Calculated properties

gaseous ZnCl(hmds), name: (bis(trimethylsilyl)amido)chlorozinc by G0W0@ωB97X-D3(BJ)//ωB97X-D3(BJ) (remark: not checked against measurements) => binding energy of occupied level 8 (counted from the highest, with levels of like energy grouped) 12.9 eV, binding energy of occupied level 9 (counted from the highest, with levels of like energy grouped) 13.7 eV, binding energy of occupied level 10 (counted from the highest, with levels of like energy grouped) 14.1 eV, binding energy of occupied level 11 (counted from the highest, with levels of like energy grouped) 14.5 eV, binding energy of occupied level 12 (counted from the highest, with levels of like energy grouped) 14.7 eV, binding energy of occupied level 13 (counted from the highest, with levels of like energy grouped) 14.7 eV
gaseous GaCl2Br, name: bromodichlorogallium by G0W0@ωB97X-D3(BJ)//ωB97X-D3(BJ) (remark: not checked against measurements) => binding energy of occupied level 8 (counted from the highest, with levels of like energy grouped) 24.6 eV, binding energy of occupied level 9 (counted from the highest, with levels of like energy grouped) 25.1 eV, binding energy of occupied level 10 (counted from the highest, with levels of like energy grouped) 25.7 eV, binding energy of occupied level 11 (counted from the highest, with levels of like energy grouped) 28.4 eV, binding energy of occupied level 12 (counted from the highest, with levels of like energy grouped) 28.5 eV